Simulation summary

Cs3SrCu2(SCN)7 (space group I-42m) by r2SCAN meta-GGA -> electron effective mass for density of states calculations 3.7 m_0, N_c at 300 K 1.8e+20 cm⁻³, E_CB2 − E_CB1 0.09 eV, valence-band hole effective mass 12 m_0, effective hole mass for density of states calculations 11 m_0, N_v at 300 K 9.4e+20 cm⁻³